DFT results

Task: estimate the r2SCAN result for AuPt2Ti2 (P4/mbm, no. 127).
Answer: average interband dielectric loss factor ε″ over the 800–2500 nm band 39

Task: estimate the r2SCAN result for Al4Sn2Y3 (C2/m, no. 12).
Answer: average interband dielectric loss factor ε″ over the 800–2500 nm band 23

Q: What does r2SCAN give for LaRhTi (P4/nmm, no. 129)?
A: The average interband dielectric loss factor ε″ over the 800–2500 nm band is 26.

Q: What does r2SCAN give for Au4CuGa2 (R-3m, no. 166)?
A: The average interband dielectric loss factor ε″ over the 800–2500 nm band is 44.

Q: What does r2SCAN give for Pt2Rh2W (C2/m, no. 12)?
A: The average interband dielectric loss factor ε″ over the 800–2500 nm band is 65.

Q: What does r2SCAN give for C2ZnZr3 (P6_3/mmc, no. 194)?
A: The average interband dielectric loss factor ε″ over the 800–2500 nm band is 34.

Task: estimate the r2SCAN result for CoMnSi2Y (I-4m2, no. 119).
Answer: average interband dielectric loss factor ε″ over the 800–2500 nm band 29

Q: What does r²SCAN+rVV10 give for BaScAu2Sb2 (P-3m1)?
A: The average interband dielectric loss factor ε″ over the 800–2500 nm band is 15.

Q: What does r2SCAN give for Ti3Co2Zn3 (P-62m)?
A: The average interband dielectric loss factor ε″ over the 800–2500 nm band is 44.

Q: What does r2SCAN give for Ag5Au2Sn (Pbam, no. 55)?
A: The average interband dielectric loss factor ε″ over the 800–2500 nm band is 46.

Q: What does r2SCAN give for TiRh5Zn4 (P4/mmm)?
A: The average interband dielectric loss factor ε″ over the 800–2500 nm band is 30.

Task: estimate the r2SCAN result for ScAg2Ga (P63/mmc).
Answer: average interband dielectric loss factor ε″ over the 800–2500 nm band 29

Task: estimate the r²SCAN+rVV10 result for La4Te5Y (I4/mmm, no. 139).
Answer: average interband dielectric loss factor ε″ over the 800–2500 nm band 6.0

Q: What does r2SCAN give for Co2CuGa3 (P4/mmm)?
A: The average interband dielectric loss factor ε″ over the 800–2500 nm band is 30.

Q: What does r2SCAN give for Ta6Rh5Pd (Immm)?
A: The average interband dielectric loss factor ε″ over the 800–2500 nm band is 27.

Task: estimate the r2SCAN result for B2TiV2 (P4/mbm, no. 127).
Answer: average interband dielectric loss factor ε″ over the 800–2500 nm band 27